First-principles data

- HfTaAlC (P-6m2): r²SCAN E_f -0.72 eV/atom
- Ga4NAs2P (R3m): PET-OMat-S (machine-learned potential) E_f -0.18 eV/atom
- Sn4Ge7C (P3m1): PET-OMat-S (machine-learned potential) E_f 0.35 eV/atom
- La3YO (Pm-3m): r²SCAN E_f -1.23 eV/atom
- Sc3Ti3In2 (Amm2): LDA (remark: doubtful: it includes the strain energy of another functional's geometry) E_f -0.21 eV/atom
- LaRh2Zn3 (P6/mmm): GGA-PBEsol E_f -0.51 eV/atom
- Mg4NbVAs6 (Cm): WC (remark: doubtful: it includes the strain energy of another functional's geometry) E_f -0.26 eV/atom
- LaYCu2Ge2 (P-3m1): r²SCAN E_f -0.77 eV/atom
- HfVF6 (Fm-3m): SCAN+rVV10 E_f -3.74 eV/atom
- Pd5ZnSe (P4/mmm): r²SCAN E_f -0.35 eV/atom
- In2PSb (I-42d): BEEF-vdW E_f -0.14 eV/atom
- Pb3ZnS2Te2 (R3m): r²SCAN E_f -0.45 eV/atom
- MgCdZnO3 (R3m): SevenNet-l3i5+D3(BJ) (machine-learned potential) E_f -1.69 eV/atom
- Cu2AlBSe4 (I-4): PET-MAD-S 1.6 (machine-learned potential) E_f -0.47 eV/atom
- SrHfPt2 (P4/mmm): r2SCAN+rVV10 E_f -1.01 eV/atom
- PtRhCu10 (C2/m): r2SCAN+D3(BJ)-ATM E_f -0.03 eV/atom
- SrMgPt2Al (I-4m2): HSE E_f -0.96 eV/atom
- Co3Ag2Cu (C2/m): rev-vdW-DF2 (remark: doubtful: it includes the strain energy of another functional's geometry) E_f 0.28 eV/atom
- HfZrTi2Si2 (Cm): PET-MAD-S 1.6 (machine-learned potential) E_f -0.74 eV/atom
- brannerite-type MnV2O6: GGA-PBEsol E_f -2.20 eV/atom [measured: formation enthalpy = -477.9 kcal/mol (powder, 298.15 K, from the elements, solution calorimetry)]
- HfSn2S3Se3 (P3m1): PET-OMAD-S+D3(BJ) (machine-learned potential) E_f -0.81 eV/atom
- CoPtSi2 (Pmc2_1): BEEF-vdW E_f -0.57 eV/atom
- Mg4Te3Se (Pmm2): PET-OMAD-S (machine-learned potential) E_f -0.91 eV/atom
- CaAl2Si2O8 (P-3): LDA E_f -3.36 eV/atom [measured: CaAl2Si2O8 (anorthite, P-1): formation enthalpy = -4234 kJ/mol, or -3.3756 eV/atom (298.15 K)]